Calculated properties

1. gas-phase reaction BMe(OMe)2 → B(OMe)2 + Me: PBE0-D3(BJ) reactant B-C distance to the leaving group 1.570 Å, overall Wiberg-Mayer bond order between the leaving ligand and the rest of the complex 0.99, relaxed force constant (1/compliance constant) of the scissile bond 377 N/m, Bader charge of the leaving ligand in the reactant -0.65 e, vertical electronic dissociation energy (unrelaxed fragments) 494 kJ mol⁻¹
2. gas-phase reaction BMe2(Me-amd) → BMe(Me-amd) + Me, Me-amd: N,N'-dimethylacetamidinato: PBE0-D3(BJ) reactant B-C distance to the leaving group 1.599 Å, overall Wiberg-Mayer bond order between the leaving ligand and the rest of the complex 0.96, relaxed force constant (1/compliance constant) of the scissile bond 330 N/m, Bader charge of the leaving ligand in the reactant -0.67 e, vertical electronic dissociation energy (unrelaxed fragments) 461 kJ mol⁻¹
3. gas-phase reaction B(vinyl)3 → B(vinyl)2 + vinyl: PBE0-D3(BJ) reactant B-C distance to the leaving group 1.555 Å, overall Wiberg-Mayer bond order between the leaving ligand and the rest of the complex 1.04, relaxed force constant (1/compliance constant) of the scissile bond 392 N/m, Bader charge of the leaving ligand in the reactant -0.67 e, vertical electronic dissociation energy (unrelaxed fragments) 516 kJ mol⁻¹
4. gas-phase reaction BEt → B + Et: PBE0-D3(BJ) reactant B-C distance to the leaving group 1.533 Å, overall Wiberg-Mayer bond order between the leaving ligand and the rest of the complex 1.13, relaxed force constant (1/compliance constant) of the scissile bond 372 N/m, Bader charge of the leaving ligand in the reactant -0.73 e, vertical electronic dissociation energy (unrelaxed fragments) 402 kJ mol⁻¹
5. gas-phase reaction BEt2 → BEt + Et: PBE0-D3(BJ) reactant B-C distance to the leaving group 1.545 Å, overall Wiberg-Mayer bond order between the leaving ligand and the rest of the complex 1.08, relaxed force constant (1/compliance constant) of the scissile bond 373 N/m, Bader charge of the leaving ligand in the reactant -0.68 e, vertical electronic dissociation energy (unrelaxed fragments) 382 kJ mol⁻¹
6. gas-phase reaction BMe2Cl → BMeCl + Me: PBE0-D3(BJ) reactant B-C distance to the leaving group 1.557 Å, overall Wiberg-Mayer bond order between the leaving ligand and the rest of the complex 1.04, relaxed force constant (1/compliance constant) of the scissile bond 382 N/m, Bader charge of the leaving ligand in the reactant -0.64 e, vertical electronic dissociation energy (unrelaxed fragments) 489 kJ mol⁻¹
7. the gas-phase reaction B(iBu)Cl2 → BCl2 + iBu: PBE0-D3(BJ) reactant B-C distance to the leaving group 1.555 Å, overall Wiberg-Mayer bond order between the leaving ligand and the rest of the complex 1.02, relaxed force constant (1/compliance constant) of the scissile bond 382 N/m, Bader charge of the leaving ligand in the reactant -0.60 e, vertical electronic dissociation energy (unrelaxed fragments) 479 kJ mol⁻¹
8. the gas-phase reaction BMeCl2 → BCl2 + Me: PBE0-D3(BJ) reactant B-C distance to the leaving group 1.551 Å, overall Wiberg-Mayer bond order between the leaving ligand and the rest of the complex 1.04, relaxed force constant (1/compliance constant) of the scissile bond 396 N/m, Bader charge of the leaving ligand in the reactant -0.61 e, vertical electronic dissociation energy (unrelaxed fragments) 492 kJ mol⁻¹